Calculated properties

Q: What does BEEF-vdW give for Ga2N2NbTi3 (No. 156)?
A: The volume is 13.4 Å³/atom.

Task: estimate the PBEsol result for Cu4KP3 (No. 166).
Answer: energy of formation -0.14 eV/atom

Q: What does HSE06+D3 give for alpha-CF4 (C2/c) (at 4 GPa)?
A: The mean distance to the nearest neighbour is 1.322 Å, the shortest distance from F to its first shell of neighbours is 1.322 Å and the longest distance from F to its first shell of neighbours is 1.322 Å.

Task: estimate the SevenNet-0 (machine-learned potential) result for Zn3CoN (P4/mmm).
Answer: elastic constant C44 15.83 GPa, Poisson's ratio (Hill average) 0.419, longitudinal speed of sound in a polycrystal 4.535 km/s, transverse speed of sound in a polycrystal 1.695 km/s and elastic Debye temperature 247.8 K

Task: estimate the r²SCAN+rVV10+SOC result for Cu2Pt (No. 164).
Answer: density of states within about 0.2 eV of the Fermi level 0.343 states/eV per atom and mean Fermi velocity 8.211 10⁵ m/s

Task: estimate the PBEsol result for LaPtSi (No. 109) (-1.5% biaxial strain in the (001) plane) (remark: without LO-TO splitting).
Answer: top optical phonon 346 cm-1

Q: What does PBEsol give for ScAlNAs (R3m) (remark: without LO-TO splitting)?
A: The top optical phonon is 659 cm-1.

Q: What does PBE0 give for chalcopyrite CuInSe2 (No. 122)?
A: The computed smallest direct gap is 1.472 eV.
Experimentally, it has a band gap of 1.02 eV (chalcopyrite, approximate).

Task: estimate the DD-RSH-CAM result for HRhS2 (No. 31) (+2% biaxial strain in the (010) plane) (remark: doubtful: the k-points may have missed a band edge, or a crossing of bands).
Answer: computed band gap 1.51 eV

Task: estimate the LDA result for AgCu7 (No. 225).
Answer: density of states within about 0.2 eV of the Fermi level 0.316 states/eV per atom

Q: What does HSE06 give for AgCuGa3La (No. 187) (remark: doubtful: it includes the strain energy of another functional's geometry)?
A: The energy of formation is -0.44 eV/atom.

Task: estimate the PBEsol result for Ta3W (No. 225) (on the lattice of V3W) (remark: without LO-TO splitting).
Answer: top optical phonon 263 cm-1

Q: What does r2SCAN give for CsScBiH (P3m1) (remark: doubtful)?
A: The mean electron mass is 2.05 m_e.

Task: estimate the PET-OMat-S (machine-learned potential) result for InAl3As4 (P3m1).
Answer: mean lattice thermal conductivity at 300 K 20.21 W/(m K), lattice thermal conductivity across the c axis at 300 K 24.74 W/(m K), lattice thermal conductivity along the c axis at 300 K 11.15 W/(m K) and mean lattice thermal conductivity at 300 K with a single isotope of each element 20.23 W/(m K)

Q: What does r2SCAN give for LiNaSe4SnZn (No. 7)?
A: The density is 4.067 g/cm³, the mean distance to the nearest neighbour is 2.519 Å, the lattice constant a is 6.854 Å, the lattice constant b is 7.220 Å, the lattice constant c is 11.10 Å and the β of the conventional cell is 128.0 °.

Task: estimate the r2SCAN result for MoW2 (No. 65) (remark: without LO-TO splitting).
Answer: top optical phonon 254 cm-1

Task: estimate the HSE06 result for CuGaGe (F-43m).
Answer: computed band gap 0.00 eV

Q: What does r2SCAN give for Ag2AlGaSSe3 (No. 1)?
A: The volume is 23.8 Å³/atom.

Q: What does vdW-DF-cx give for Co2Fe3 (No. 69)?
A: The density of states within about 0.4 eV of the Fermi level is 0.966 states/eV per atom, the spin polarisation near the Fermi level is -38.63 % and the largest spin moment on one atom is 2.546 μB.

Q: What does r2SCAN give for GaGe4In3O14 (No. 166)?
A: The computed band gap is 1.92 eV.

Q: What does PBEsol give for BeBr4Li2 (No. 121) (remark: without LO-TO splitting)?
A: The top optical phonon is 491 cm-1.

Q: What does r2SCAN give for Cu4Si (No. 87) (+1.5% uniaxial strain along [001])?
A: The lowest optical phonon at the zone centre (negative if imaginary) is 131.3 cm⁻¹.

Q: What does HISS give for F6KRhSr (No. 149)?
A: The elastic constant C33 is 59.41 GPa, the elastic constant C44 is 30.62 GPa, the Poisson's ratio (Hill average) is 0.328, the longitudinal speed of sound in a polycrystal is 4.683 km/s, the transverse speed of sound in a polycrystal is 2.368 km/s and the elastic Debye temperature is 310.0 K.

Task: estimate the PBEsol result for AlAsCa2O6 (No. 225) (on the lattice of Sr2AlAsO6).
Answer: lowest optical phonon at the zone centre (negative if imaginary) -185.3 cm⁻¹, mean electronic relative permittivity 4.108, long-wavelength refractive index (mean over directions) 2.027 and birefringence (extraordinary less ordinary index) 0.000